{"compound": "dissociation of adsorbed SiH3Cl into SiH2Cl* and H* on the Ru/Si-terminated (110) surface of CsCl-type RuSi at an O precoverage of 13.4 nm⁻²", "system": "supercell area of 0.97 nm²", "method": "RPBE//rev-vdW-DF2", "remark": "the layer has a lower arrangement that the search missed; the surface itself rearranges; counts from the reactant's rearranged layer; may include a further rebuilding of the surface; it binds differently on the clean surface", "transition-state destabilization relative to the clean surface, both energies referenced to the gas (positive = less stable) [eV]": 2.92}
{"compound": "reaction of adsorbed Si3H8 with adsorbed chlorine to form adsorbed SiH3SiH2SiH2 and adsorbed HCl on Ni/Si-terminated NiSi(111) carrying 6.9 preadsorbed Cl atoms per nm²", "system": "supercell area of 1.16 nm²", "method": "RPBE//rev-vdW-DF2", "remark": "the surface itself rearranges; it binds differently on the clean surface", "transition-state destabilization relative to the clean surface, both energies referenced to the gas (positive = less stable) [eV]": 1.44}